Calculated properties

One H2 molecule in borophosphosilicate glass with three B and two P to 14 Si (modelled as Si28B6P4O75) (at one cell's bottleneck, in a ring of 5 Si, 1 B, 1 P and 7 O atoms, centred 2.27 Å from the nearest atom of the undisturbed glass, closest contact H to O 2.39 Å) was studied in r2SCAN on r2SCAN+rVV10 geometries (remark: not checked against measurements; the glass is a bond-switching model; one of the path's saddles is unconfirmed, so the barrier may be too low), where its gas permeation barrier, taken as the maximum insertion energy along the easiest path through the glass with respect to the free gas equals 0.27 eV and its diffusion activation energy ED (maximum along the most favourable pathway through the glass, measured from the most stable site) equals 0.32 eV.
One CH4 molecule in a-SiO2 (1 OH per 6 Si, Si36O75H6 supercell) (at the migration bottleneck of one glass model, inside a ring with 7 Si and 7 O members, centred 2.1 Å from the nearest atom before gas insertion, tightest contact 2.04 Å from guest H to host O) was studied in rev-vdW-DF2 on r2SCAN+rVV10 geometries (remark: not checked against measurements; the glass is a bond-switching model; counted from a lower form of the glass; a lower path may be missing), where its gas permeation barrier, taken as the maximum insertion energy along the easiest path through the glass with respect to the free gas equals 1.76 eV and its diffusion activation energy ED (maximum along the most favourable pathway through the glass, measured from the most stable site) equals 2.00 eV.
Within PBE0-D3(BJ) on r2SCAN+rVV10 geometries, one H2O molecule in ordinary-density a-SiO2 constructed with a bond-switching algorithm (at the migration bottleneck of one glass model, inside a ring with 8 Si and 8 O members, centred 2.4 Å from the nearest atom before gas insertion, tightest contact 1.85 Å from guest H to host O) (remark: not checked against measurements; the glass is a bond-switching model) is found to have a gas permeation barrier, taken as the maximum insertion energy along the easiest path through the glass with respect to the free gas of 0.11 eV and a diffusion activation energy ED (maximum along the most favourable pathway through the glass, measured from the most stable site) of 0.59 eV.
Within PBE0-D3(BJ) on r2SCAN+rVV10 geometries, one HF molecule in a-C:H (36 at.% H, C96H54) (bottleneck in one glass model, ring made of 24 carbon atoms, centred 1.69 Å from the nearest unperturbed host atom, closest guest–host contact H–C at 1.76 Å) (remark: not checked against measurements; the glass is a bond-switching model) is found to have a gas permeation barrier, taken as the maximum insertion energy along the easiest path through the glass with respect to the free gas of 0.22 eV and a diffusion activation energy ED (maximum along the most favourable pathway through the glass, measured from the most stable site) of 0.72 eV.
Within r2SCAN on r2SCAN+rVV10 geometries, one Ar atom in a-SiC:H (42 at.% H, Si40C44H60) (remark: not checked against measurements; the glass is a bond-switching model; in some cells the top is approximate, as no saddle converged) is found to have an activation energy for permeation, from the gas phase to the top of the easiest path through the glass (median of 5 cells) of 2.44 eV and an activation energy for diffusion, from the most stable site to the top of the easiest path through the glass (median of 5 cells) of 2.03 eV.
One H2 molecule in TiSi2O6 in non-crystalline form (passing through a ring of 2 Ti, 4 Si and 6 O at one periodic cell's bottleneck, centred 1.94 Å from the nearest atom of the undisturbed structure, closest contact 2.26 Å between H of the gas and O of the glass) was studied in PBE0-D3(BJ) on r2SCAN+rVV10 geometries (remark: not checked against measurements; a learned potential made the glass), where its gas permeation barrier, taken as the maximum insertion energy along the easiest path through the glass with respect to the free gas equals 0.30 eV.
One HCl molecule in hydrogenated amorphous SiCN with 39 atomic percent hydrogen (simulated as Si36N22C28H54) (at the bottleneck of one simulation cell, centered 0.98 Å from the nearest atom of the unperturbed glass, shortest guest–host contact H···H 2.05 Å) was studied in rev-vdW-DF2 on r2SCAN+rVV10 geometries (remark: not checked against measurements; the glass is a bond-switching model; for the intact gas, which may also react with the glass; the gas reacts beyond the saddle), where its gas permeation barrier, taken as the maximum insertion energy along the easiest path through the glass with respect to the free gas equals 1.73 eV and its diffusion activation energy ED (maximum along the most favourable pathway through the glass, measured from the most stable site) equals 2.21 eV.
One CH4 molecule in Si4O5N2 in non-crystalline form (passing through a ring of 6 Si, 3 N and 3 O at one periodic cell's bottleneck, centred 1.97 Å from the nearest atom of the undisturbed structure, closest contact 1.89 Å between H of the gas and O of the glass) was studied in r2SCAN on r2SCAN+rVV10 geometries (remark: not checked against measurements; a learned potential made the glass), where its gas permeation barrier, taken as the maximum insertion energy along the easiest path through the glass with respect to the free gas equals 2.65 eV and its diffusion activation energy ED (maximum along the most favourable pathway through the glass, measured from the most stable site) equals 2.67 eV.